Calculated properties

A W atom (in C4O4W; bonded to 4 C, and to 2 Ta of the surface) of the adsorbed product of the step W(CO)5* → W(CO)4* + CO* (earlier: W(CO)6 dissociates at its bond to CO) on pristine Ta(110) (at a coverage of 0.81/nm²) was studied in r2SCAN on r2SCAN+rVV10 geometries (remark: the product may have lower forms), where its ground-state Bader charge of W equals 1.14 e, its q_Bader(W) with the core hole (hole charge included) equals 0.71 e and its gain in QTAIM electron population of the adsorbate due to the core hole (exaggerates the charge transfer) equals 1.07.
Within r2SCAN on r2SCAN+rVV10 geometries, a surface W atom (bonded to 10 W, and to O of the adsorbate; 0.2 Å above the adsorbate-free surface's top heavy atom) beside reacted WOCl4 (split into ClOW (on W) and 3 × Cl (on W)) on pristine W(110) (at a coverage of 0.88/nm²) (remark: other products may be lower) is found to have a ground-state Bader charge of W of 0.54 e and a q_Bader(W) with the core hole (hole charge included) of -0.04 e.
interstitially incorporated W in amorphous Ta3N5 (q = +2, ensemble mean over amorphous models, lowest-energy site in each) was studied in r²SCAN (remark: a learned potential made the glass; charge or spin leaves the guest in some cells), where its W Bader charge equals 2.30 e and its M_tot equals 0.0 μB.
Within r²SCAN, an extra W atom in amorphous fluorosilicate glass (SiOF) with 7% F (q = +2, ensemble mean over amorphous models, lowest-energy site in each) (remark: the glass is a bond-switching model) is found to have a W Bader charge of 1.49 e and a M_tot of 4 μB.
Within r²SCAN, an added W atom in a-SiN:H (H content 20 at.%) (q = +1, ensemble mean over amorphous models, lowest-energy site in each) (remark: the glass is a bond-switching model) is found to have a W Bader charge of 1.59 e and a M_tot of 1 μB.